Computed values

Calculations on a C vacancy with added H near the interface of nitrided SiO2 on the polar faces of 4H-SiC (3.8 Å into the 4H-SiC from interface 1, the Si face, (0001), of 4H-SiC against nitrided SiO2) with HISS (remark: one site in one model; a metastable level in HSE06; the same calculation in HSE06 missed its lab check) yield a transition level above valence band of 4H-SiC (+3/+2) of 1.06 eV and a transition level above valence band of 4H-SiC (+2/+1) of 1.01 eV.